Computed values

TiZrHf2O8 (space group P-42m, tetragonal) / DFT (r2SCAN) (remark: doubtful: it includes the strain energy of another functional's geometry) / energy of mixing from HfZrO4 and HfTiO4 in the Pban structure -8.920 meV/atom